Computed values

## (11-20) Sr2FeAuO6 surface (space group R-3, rhombohedral), 11.2 Å thick film
r2SCAN results
remark: not the ground state
magnetization M: 0.40 μ_B/atom

## CoAgRu (space group P2/m, monoclinic)
HSE06 results
magnetization M: 1.26 μ_B/atom

## (0 0 1) GdRu2B2 surface (space group Fddd, orthorhombic), 4.9 Å thick film
PBEsol results
magnetization M: 1.41 μ_B/atom

## (1 0 0) D022 vanadium trialuminide surface, 7.5 Å thick film
PBEsol results
magnetization M: 0.11 μ_B/atom

## PtNi4 (space group I4/m), (110) surface, 8.0 Å film
r2SCAN results
magnetization M: 0.75 μ_B/atom

## TiTaMnIr (space group F-43m), (110) surface, 8.7 Å film
r2SCAN results
remark: doubtful
magnetization M: 0.15 μ_B/atom

## La2MnReIn10 (space group I4/mmm, tetragonal)
LDA results
magnetization M: 0.20 μ_B/atom

## Ti5NbCo4 (space group P4/mmm), (110) surface, 8.3 Å film
BEEF-vdW results
magnetization M: 0.08 μ_B/atom

## (11-20) NaFeO6I surface (space group P312, trigonal), 5.0 Å thick film
vdW-DF2 results
magnetization M: 0.22 μ_B/atom

## BaMnP (space group P4/nmm), (100) surface, 3.8 Å film
HSE03 results
magnetization M: 1.21 μ_B/atom

## (0 0 1) monoclinic wolframite-type copper(II) tungstate surface (space group P2/c, monoclinic), 10.0 Å thick film
r2SCAN results
remark: not the ground state
magnetization M: 0.17 μ_B/atom

## (11-20) ZnReF6 surface (space group R-3, rhombohedral), 10.3 Å thick film
HISS results
magnetization M: 0.38 μ_B/atom